pristine monoclinic HfO2(001), C atom (in C5H7O2; bonded to O and 2 C; one of 2 alike) of reacted acetylacetone (enol) (split into C5H7O2 (on Hf) and H (on O)), adsorption density 0.95 nm⁻²
functional: r2SCAN+rVV10
remark: the surface is metastable, as it has a lower form; other products may be lower
bond distance R(C–O): 1.29 Å
shortest C–C bond length: 1.39 Å
maximum bond distance r_max(C–C): 1.49 Å
height above the topmost non-hydrogen atom of the adsorbate-free surface: 2.1 Å

monoclinic gallium sesquioxide, vacancy–carbon defect pair (V_O–C_O), defect charge +2, O_3c and O_4c sites, C1 point symmetry
functional: HSE06 at r2SCAN's lattice
remark: the structure may be metastable in r2SCAN
length of the defect's C-O bond: 1.545 Å

dried a-SiO2 with strained, exposed Si atoms and 1.4 free OH groups per nm², C atom (in C5H7O2; bonded to O and 2 C; one of 2 alike) of reacted acetylacetone (enol) (split into C5H7O2 (on Si) and H (on O)), adsorption density 0.69 nm⁻²
functional: r2SCAN+rVV10
remark: one small patch, and a learned potential made the glass; the surface is metastable, as it has a lower form; other products may be lower
bond distance R(C–O): 1.27 Å
shortest C–C bond length: 1.41 Å
maximum bond distance r_max(C–C): 1.49 Å
height above the topmost non-hydrogen atom of the adsorbate-free surface: -0.2 Å

pristine RuAl (110) facet, C atom (in CO; bonded to O, and to Ru of the surface) of reacted COS (split into CO (on Ru) and S (on Al and Ru)), adsorption density 1.00 nm⁻²
functional: r2SCAN+rVV10
remark: other products may be lower
bond distance R(C–O): 1.15 Å
bond length between adsorbate C and surface Ru: 1.87 Å
height above the topmost non-hydrogen atom of the adsorbate-free surface: 2.0 Å

gaseous bis(acetylacetonato)zinc (Zn(acac)2), C atom (bonded to O and 2 C; one of 4 alike), free molecule
functional: r2SCAN+rVV10
bond distance R(C–O): 1.27 Å
shortest C–C bond length: 1.40 Å
maximum bond distance r_max(C–C): 1.50 Å

adsorbate-free W (110) facet, C atom (in CO; bonded to O, and to 4 W of the surface) of the adsorbed product of the step CoCp(CO)2 → Co(C5H5)(CO)* + CO*, adsorption density 0.88 nm⁻²
functional: r2SCAN+rVV10
remark: the product may have lower forms
bond distance R(C–O): 1.26 Å
distance from C to the nearest surface W atom: 1.99 Å
longest C–W bond length to the surface: 2.69 Å
height above the topmost non-hydrogen atom of the adsorbate-free surface: 1.5 Å

pristine NiAl (110) facet, C atom (bonded to O and W, and to Ni of the surface; one of 2 alike) of intact adsorbed W(CO)6, adsorption density 1.08 nm⁻²
functional: r2SCAN+rVV10
remark: at best metastable, as a reacted form is lower
bond distance R(C–O): 1.24 Å
bond distance R(C–W): 2.20 Å
bond length between adsorbate C and surface Ni: 1.82 Å
height above the topmost non-hydrogen atom of the adsorbate-free surface: 1.6 Å

Ru(0001)-(2×2) with 0.25 ML of O in hcp sites, C atom (in C5O5W; bonded to O and W, and to 3 Ru of the surface; one of 2 alike) of reacted W(CO)6 (split into C5O5W (on Ru) and CO (on Ru)), adsorption density 0.99 nm⁻²
functional: r2SCAN+rVV10
remark: other products may be lower
bond distance R(C–O): 1.23 Å
bond distance R(C–W): 2.07 Å
distance from C to the nearest surface Ru atom: 2.26 Å
longest C–Ru bond length to the surface: 2.33 Å
height above the topmost non-hydrogen atom of the adsorbate-free surface: 0.6 Å

adsorbate-free (111) surface of CoSi2 with Si/Co/Si as its top three atomic layers, C atom (bonded to O and 2 C, and to Si of the surface) of intact adsorbed hexafluoroacetylacetone (enol), adsorption density 0.91 nm⁻²
functional: r2SCAN+rVV10
bond distance R(C–O): 1.40 Å
shortest C–C bond length: 1.49 Å
maximum bond distance r_max(C–C): 1.52 Å
bond length between adsorbate C and surface Si: 1.95 Å
height above the topmost non-hydrogen atom of the adsorbate-free surface: 1.8 Å

half-monolayer (2×1) phase of O in triply coordinated sites on Mo(110), C atom (bonded to O and 2 C) of intact adsorbed acetone, adsorption density 0.89 nm⁻²
functional: r2SCAN+rVV10
bond distance R(C–O): 1.25 Å
C-C bond distance: 1.48 Å
height above the topmost non-hydrogen atom of the adsorbate-free surface: 1.9 Å

pristine InP (110) facet, C atom (bonded to O and 2 C; one of 2 alike) of intact adsorbed acetylacetone (enol), adsorption density 0.68 nm⁻²
functional: r2SCAN+rVV10
bond distance R(C–O): 1.27 Å
shortest C–C bond length: 1.41 Å
maximum bond distance r_max(C–C): 1.48 Å
height above the topmost non-hydrogen atom of the adsorbate-free surface: 2.3 Å

uncovered (111) face of In2O3 in its bixbyite form, C atom (in C5H7O2; bonded to O and 2 C; one of 2 alike) of reacted acetylacetone (enol) (split into C5H7O2 (on In) and H (on O)), adsorption density 0.56 nm⁻²
functional: r2SCAN+rVV10
remark: other products may be lower
bond distance R(C–O): 1.27 Å
shortest C–C bond length: 1.41 Å
maximum bond distance r_max(C–C): 1.50 Å
height above the topmost non-hydrogen atom of the adsorbate-free surface: 1.4 Å

clean (001) face of TiSi2 in the C54 structure, C atom (bonded to O and 2 C) of intact adsorbed acetylacetone (enol), adsorption density 0.64 nm⁻²
functional: r2SCAN+rVV10
remark: the thin slab distorts; the surface is metastable, as it has a lower form
bond distance R(C–O): 1.32 Å
shortest C–C bond length: 1.35 Å
maximum bond distance r_max(C–C): 1.50 Å
height above the topmost non-hydrogen atom of the adsorbate-free surface: 3.0 Å